La3Al(221) surface (Pm-3m) by r²SCAN+rVV10 → WF 2.85 eV
SrPdH (Cmcm), (111) surface by r²SCAN → WF 2.78 eV
NiSi2 (Fm-3m), (331) surface, no spin by PBE → WF 4.70 eV; vs experiment: NiSi2 (Fm-3m): work function = 5.03 eV
ScHf2Po3Te3(0001) surface (P-31m) by r²SCAN+rVV10 → WF 5.40 eV
AuO2 (P42/mnm), (100) surface by r²SCAN → WF 7.94 eV
Ba3Rh7B6(101) surface (F222) by r²SCAN → WF 3.01 eV
YAuTl(100) surface (F-43m) by r²SCAN → WF 3.70 eV
ThGa2 (P4/nmm), (001) surface by PBE → WF 2.97 eV